Crystal  Symmetry  Method  σ_abs/V for a small spherical nanoparticle in water at λ = 400–700 nm [μm²/μm³]  σ_abs/V for a small spherical nanoparticle in water at λ = 700–1350 nm [μm²/μm³]
hexagonal VBaSe₃  -  r2SCAN  9.5  12
Sc4NiAl3  P4/mmm  r2SCAN  15  4.5
AuPt₂B  R3̄m  r2SCAN  16  4.3
BiAu₂As  R3̄m  r2SCAN  8.4  1.9